When an O vacancy near the interface of amorphous La2O3 on amorphous HfO2 (0.5 Å into the amorphous La2O3 from interface 1, at a site bonded to 1 Hf + 3 La) is calculated with HSE06 (remark: one site in one model), the total spin moment in charge state 0 is 0.00 μ_B and the shortest La–La internuclear distance across the vacancy with defect charge q = 0 is 3.43 Å.
We ran r2SCAN+rVV10 on Ir(100) + 10.2 Cl/nm² (adsorbed on the bare surface) (1.18 nm² surface cell) (remark: from a provisional projection) and found that its initial-state average ICOHP of the back bonds to Ir left unbroken, for surface Ir that gains 1 added Cl neighbors is -1.62 eV and its final-state average ICOHP of the unbroken back bonds to Ir of surface Ir atoms having 1 added Cl neighbors is -1.55 eV.
When H abstraction from CH3CH(CH3)OH* forming CH3C(CH3)OH* and H* on Ru(0001) functionalized with 2.5 acac per nm² (1.59 nm² cell, acac: acetylacetonate) is calculated with harmonic transition-state theory on rev-vdW-DF2 (remark: this method missed its lab check on clean surfaces' barriers; the barrier may be too high, as the path starts above the reactants' lowest state; may be too fast, as any rise to the separated fragments isn't counted), the log10 k_fwd (s⁻¹) at 200 °C is -0.8, the log10 k_fwd (s⁻¹) at 300 °C is 1.6, the log10 k_fwd (s⁻¹) at 400 °C is 3.3 and the log10 of the reactive uptake coefficient at 300 °C, excluding site blocking by the layer is -9.0.
When the ligand transfer F* + SiH4 → H* + SiH3F, which hands H to a top Ga atom (originally bonded to 3 F and 2 O) on fluorinated beta-Ga2O3(010), 11.6 F/nm² (1.37 nm² surface cell) is calculated with HSE06-D3(BJ)//r2SCAN+rVV10 (remark: not checked against measurements; the surface is metastable, as it has a lower form), the adsorption energy E_ads prior to reaction, with negative values for exothermic adsorption is -0.62 eV, the ΔE_rxn (separated reactants → separated products) is -0.32 eV, the energy of the adsorbed products relative to the separated reactants, before desorption is -1.08 eV and the ΔE_des of the gaseous product is 0.76 eV.